compound & symmetry & case & method & remark & result \\
\hline
orthorhombic Hf0.5Zr0.5O2(100) on amorphous SiO2 & - & Hf atom (bonded to 7 O at 1.91 to 2.48 Å; 2.2 Å from the defect's centre; 1.1 Å into the orthorhombic Hf0.5Zr0.5O2 from the interface) at an O vacancy (charge +2; 1.8 Å into the orthorhombic Hf0.5Zr0.5O2 from the interface) in a stack & PBEsol ΔSCF on HSE06 geometries & atoms' shifts narrowly missed their lab check; one small model of the interface; the alloy is an ordered stand-in; the frozen core made Hf's shifts 21% too large in test molecules & core-level Hf 4f binding-energy shift (relative to the mean line inside the orthorhombic Hf0.5Zr0.5O2 without the defect) 0.64 eV; initial-state part of the Hf 4f shift (relative to the mean line inside the orthorhombic Hf0.5Zr0.5O2 without the defect) 0.55 eV; final-state (screening) part of the Hf 4f shift (relative to the mean line inside the orthorhombic Hf0.5Zr0.5O2 without the defect) 0.09 eV \\
monoclinic HfO2(001) film on an amorphous SiO2 substrate & - & Hf atom (bonded to 7 O at 2.00 to 2.22 Å; 2.6 Å from the defect's centre; 1.5 Å into the monoclinic HfO2 from the interface) at interstitial H (charge +1; 0.4 Å into the amorphous SiO2 from the interface) in a stack & r²SCAN ΔSCF on HSE06 geometries & atoms' shifts narrowly missed their lab check; one small model of the interface; the frozen core made Hf's shifts 21% too large in test molecules & core-level Hf 4f binding-energy shift (relative to the mean line inside the monoclinic HfO2 without the defect) 0.52 eV \\
a-HfO2/a-Al2O3 stack & - & Hf atom (bonded to 7 O at 2.02 to 2.60 Å; 4.9 Å into the amorphous HfO2 from the interface) in a stack & PBEsol ΔSCF on HSE06 geometries & atoms' shifts narrowly missed their lab check; one small model of the interface; the frozen core made Hf's shifts 21% too large in test molecules & core-level Hf 4f binding-energy shift (relative to the mean line inside the amorphous HfO2) -0.18 eV; initial-state part of the Hf 4f shift (relative to the mean line inside the amorphous HfO2) -0.20 eV; final-state (screening) part of the Hf 4f shift (relative to the mean line inside the amorphous HfO2) 0.02 eV \\
amorphous HfO2 between TiN(001) electrodes with 5.2 more O per nm² & - & Hf atom (bonded to 7 O at 2.07 to 2.24 Å and 1 N at 2.73 Å; bonded to the added O; 2.6 Å into the amorphous HfO2 from the electrode's outer plane) at interstitial O (1.8 Å into the amorphous HfO2 from the electrode's outer plane) in a stack & r²SCAN ΔSCF & atoms' shifts narrowly missed their lab check; one small model of the interface; the stack has a lower, rebuilt form; includes a wider rearrangement of the stack; atoms move off their sites; the frozen core made Hf's shifts 21% too large in test molecules & core-level Hf 4f binding-energy shift (relative to the same atom without the defect) -0.15 eV \\
monoclinic HfO2 & - & substitutional N impurity at the O site paired with an O vacancy defect, charge -1, on the O site with 4 Hf at 2.14 to 2.25 Å, atom: Hf with 5 O at 2.06 to 2.23 Å and 1 N at 2.14 Å, 2.1 Å from the defect & PBEsol ΔSCF on r²SCAN geometries & such values missed their lab check, which had only other elements; the frozen core may make Hf's shifts 10 to 20% too large & core-level Hf 4f binding-energy shift (relative to the perfect crystal) -1.03 eV \\
monoclinic HfZrO4 (hafnium zirconium oxide) & Pc, #7 & O vacancy defect paired with a Zr vacancy defect, polar orthorhombic phase, Hf and Zr in alternate (001) planes, charge -2, on the O site with 2 Zr at 2.04 to 2.16 Å and 1 Hf at 2.13 Å, atom: Hf with 6 O at 2.00 to 2.16 Å, 2.3 Å from the defect & HSE06 ΔSCF on r²SCAN geometries & such values missed their lab check, which had only other elements; the frozen core may make Hf's shifts 10 to 20% too large & core-level Hf 4f binding-energy shift (relative to the perfect crystal) -0.01 eV \\
HfO2/SiO2/Si(110) & - & Hf atom (bonded to 7 O at 2.03 to 2.51 Å; 4.1 Å into the amorphous HfO2 from the SiO2/HfO2 interface nearest the channel's upper face) in a stack & PBEsol ΔSCF on HSE06 geometries & atoms' shifts narrowly missed their lab check; one small model of the interface; a final state kept from drawing electrons into an empty level; the frozen core made Hf's shifts 21% too large in test molecules & core-level Hf 4f binding-energy shift (relative to the mean line inside the amorphous HfO2) 0.01 eV; initial-state part of the Hf 4f shift (relative to the mean line inside the amorphous HfO2) 0.04 eV; final-state (screening) part of the Hf 4f shift (relative to the mean line inside the amorphous HfO2) -0.03 eV \\
a-HfO2/a-In3GaZn2O8 stack & - & Hf atom (bonded to 5 O at 1.95 to 2.15 Å and 1 F at 2.17 Å; bonded to the added F; 1.5 Å into the amorphous HfO2 from the interface) at an O vacancy with added F (charge +1; 0.6 Å into the amorphous In3GaZn2O8 from the interface) in a stack & PBEsol ΔSCF on HSE06 geometries & atoms' shifts narrowly missed their lab check; one small model of the interface; includes a wider rearrangement of the stack; the frozen core made Hf's shifts 21% too large in test molecules & core-level Hf 4f binding-energy shift (relative to the mean line inside the amorphous HfO2 without the defect) 0.08 eV; initial-state part of the Hf 4f shift (relative to the mean line inside the amorphous HfO2 without the defect) -0.01 eV; final-state (screening) part of the Hf 4f shift (relative to the mean line inside the amorphous HfO2 without the defect) 0.09 eV \\